Task: estimate the r2SCAN+rVV10 result for (0001)-oriented wurtzite Al$_{0.67}$Sc$_{0.33}$N sandwiched between bottom Pt(111) and top W(110) in short circuit (8 cation planes thick, ordered alloy with zigzag chains of the rarer cation, fcc Pt and bcc W strained to fit the film, abrupt single-domain model, polarized toward the top interface, at the interface that the polarization points away from) (remark: not checked against measurements; an electrode reconstructed).
Answer: areal density of contacts between aluminum in the film and platinum in the electrode 21.7 per nm², smallest interatomic separation between film-side Al and electrode-side Pt 3.01 angstrom and mean interfacial bond length between film Al and electrode Pt 3.04 angstrom